LDA on r²SCAN+rVV10 geometries run on 180° DW on (110) in tetragonal PbTiO3, with a and b clamped to SrTiO3 (remark: not checked against measurements; may not be converged with the cell's length) finished: areal energy barrier for rigid domain-wall motion by one step = 68.5 mJ/m²
HSE06 on r²SCAN+rVV10 geometries run on 180° DW on (100) in tetragonal KNbO3, at -1% biaxial strain across the polar axis (remark: not checked against measurements; the path didn't fully converge; may not be converged with the cell's length) finished: areal energy barrier for rigid domain-wall motion by one step = 125.0 mJ/m²